Si dangling bond (Si_2O≡Si•) near the interface of the HfO2/SiO2 stack with Si(001) (model 2), 0.5 Å into the Si from interface 1, the upper (001) face of Si against SiO2, total charge 0, reaction: Si• + HF → Si-F + H / HISS (remark: one path at one site in one model; the released atom ends up bonded, not free; an end point may not be fully relaxed; not checked against measurements) / saddle-point energy relative to the neutral dangling bond and HF at infinite separation: 0.94 eV / energy change from the isolated neutral dangling bond and gaseous HF to the final state: -2.35 eV